DFT-PBE gives tetragonal KTi2TaO6 (P4mm) (at p = 5 GPa) (remark: not the ground state) an average volume per atom of 12.3 Å³ per atom.

CHGNet 0.3.0 (machine-learned potential) gives KBiSn2O6 (P4/mmm) an average volume per atom of 13.8 Å³ per atom.

PET-OMAD-S (machine-learned potential) predicts that orthorhombic ordered Sn0.5Si1.5GeC (Cmm2) has an average volume per atom of 16.3 Å³ per atom.

EAM (force field) gives FePtPdNi (P2/m) (+3% uniaxial strain along [100]) an average volume per atom of 13.0 Å³ per atom.

DFT-PBE gives orthorhombic ordered AgTa0.5Nb0.5S3 (Pmc2_1) an average volume per atom of 23.2 Å³ per atom.

DFT-PBEsol predicts that trigonal CrNiSTe (P3m1) has an average volume per atom of 16.0 Å³ per atom.

DFT-PBEsol predicts that cubic Ba2SrSeO6 (Fm-3m) has an average volume per atom of 14.5 Å³ per atom.

SevenNet-l3i5 (machine-learned potential) gives rhombohedral ordered In1.5Al0.5O3 (R3) (uniaxially strained by -1.6% along [0001]) an average volume per atom of 11.8 Å³ per atom.